Simulation summary

Task: estimate the rev-vdW-DF2 result for W substituting for In in PdIn [Pm-3m] (1 in 16) (remark: doubtful: it includes the strain energy of another functional's geometry).
Answer: substitutional energy 2.86 eV

Q: What does r2SCAN give for the point defect Pb_Mg in tetragonal CaMgP [I4/mmm, no. 139] (1 in 10)?
A: The substitutional energy is 1.42 eV.

Task: estimate the r2SCAN+rVV10 result for Sn substituting for Mg (13-fold site) in Mg4CuIn [C2/c] (1 in 16).
Answer: substitutional energy 0.19 eV

Q: What does r2SCAN give for a Na dopant on a Sc site in monoclinic wolframite scandium niobate (1 in 4)?
A: The substitutional energy is 9.54 eV.